We ran rVV10 on α-molybdenum trichloride (space group C2/m) (under biaxial strain of -3.6% in the (001) plane, other dimensions fixed) and found that its maximum site-projected spin moment is 1.160 μ_B, its ΔE vs. the undeformed cell is 19.91 meV per atom and its average of the two in-plane principal stresses (tension taken as positive) is -4.238 GPa.
When Ga3As2Sb (space group Imm2) (-3% biaxial strain in the (100) plane) is calculated with r²SCAN, the volume per atom is 23.6 A^3/atom.
We ran PBE+D3(BJ) on HfZrSe4 (space group C2/m) (+0.5% biaxial strain parallel to (100)) and found that its maximum first-shell Hf–neighbour separation r_max is 2.675 Å and its strain along the (100) plane normal is -0.195 %.
We ran mBJ on MgCu2GeTe4 (space group I-4) and found that its theoretical electronic band gap is 0.26 eV.